Computed values

scalar-relativistic ωB97M-V predicts that an isolated pair of neutral N and Ag atoms (lowest electronic state found, relative to the separate atoms) (remark: not checked against measurements) has an interaction energy ΔE$_{int}$ at 1 Å of 43.96 eV, an interaction energy ΔE$_{int}$ at 1.1 Å of 26.91 eV, an interaction energy ΔE$_{int}$ at 1.2 Å of 16.29 eV, an interaction energy ΔE$_{int}$ at 1.3 Å of 9.600 eV, an interaction energy ΔE$_{int}$ at 1.4 Å of 5.360 eV and an interaction energy ΔE$_{int}$ at 1.5 Å of 2.667 eV.